First-principles data

crystal	method	result
adatom of H on free-standing monolayer WSe2 (2H) under 2% biaxial tension	r2SCAN+rVV10	most stable charge with Fermi level in mid gap 1 e
WS2 (2H, freestanding monolayer, 2% biaxial compression) with S in place of one W atom	HSE06	most stable charge with Fermi level in mid gap 0.00 e; highest stable charge 1 e; lowest stable charge -1 e
Mo-site Zr paired with a neighbouring S vacancy in free-standing ML 2H-MoS2	r2SCAN+rVV10	most stable charge with Fermi level in mid gap -1 e